At the r2SCAN meta-GGA level, HfIrPt (space group Cmcm) shows an interband ε2 (3 eV) of 17 and an interband ε2 (5 eV) of 13.

According to r2SCAN meta-GGA, TaVMn2Ir2Al2 (space group P-4m2) has an interband ε2 (3 eV) of 37 and an interband ε2 (5 eV) of 9.4.

At the r2SCAN meta-GGA level, Ti3V2B6 (space group Cmmm) shows an interband ε2 (3 eV) of 18 and an interband ε2 (5 eV) of 9.9.

At the r²SCAN+rVV10 level, Hf2AsTe2 (space group R-3m) shows an interband ε2 (0.5 eV) of 15, an interband ε2 (0.75 eV) of 12, an interband ε2 (1 eV) of 8.1, an interband ε2 (1.25 eV) of 4.2, an interband ε2 (1.5 eV) of 3.7 and an interband ε2 (2 eV) of 11.

At the r2SCAN meta-GGA level, MgCuIn (space group Pnma) shows an interband ε2 (3 eV) of 17 and an interband ε2 (5 eV) of 3.4.

According to r2SCAN meta-GGA, LiVTe2 (space group C2/m) has an interband ε2 (3 eV) of 8.2 and an interband ε2 (5 eV) of 6.2.

According to r2SCAN meta-GGA, V6Si5 (space group Ibam) has an interband ε2 (0.5 eV) of 62, an interband ε2 (0.75 eV) of 45, an interband ε2 (1 eV) of 38, an interband ε2 (1.25 eV) of 30, an interband ε2 (1.5 eV) of 25 and an interband ε2 (2 eV) of 21.

According to r2SCAN meta-GGA, Sr2Ag2Sn3 (space group C2/m) has an interband ε2 (3 eV) of 10 and an interband ε2 (5 eV) of 5.1.

According to r2SCAN meta-GGA, Sr2CaPd9 (space group R-3m) has an interband ε2 (3 eV) of 9.5 and an interband ε2 (5 eV) of 5.1.

At the r2SCAN meta-GGA level, LaNiRhGa (space group R3m) shows an interband ε2 (0.5 eV) of 73, an interband ε2 (0.75 eV) of 53, an interband ε2 (1 eV) of 29, an interband ε2 (1.25 eV) of 22, an interband ε2 (1.5 eV) of 21 and an interband ε2 (2 eV) of 23.

According to r2SCAN meta-GGA, Y2IrAu (space group Fm-3m) has an interband ε2 (0.5 eV) of 91, an interband ε2 (0.75 eV) of 32, an interband ε2 (1 eV) of 15, an interband ε2 (1.25 eV) of 6.7, an interband ε2 (1.5 eV) of 8.0 and an interband ε2 (2 eV) of 9.5.

At the r2SCAN meta-GGA level, Sc5BSe4 (space group I4/m) shows an interband ε2 (3 eV) of 5.3 and an interband ε2 (5 eV) of 7.3.